Computed values

Ni$_{2}$Rh$_{5}$Pt [I4/mmm] by DFT-r2SCAN → interband imaginary permittivity ε″ at 0.5 eV 137, interband imaginary permittivity ε″ at 0.75 eV 91, interband imaginary permittivity ε″ at 1 eV 66, interband imaginary permittivity ε″ at 1.25 eV 50, interband imaginary permittivity ε″ at 1.5 eV 45, interband imaginary permittivity ε″ at 2 eV 28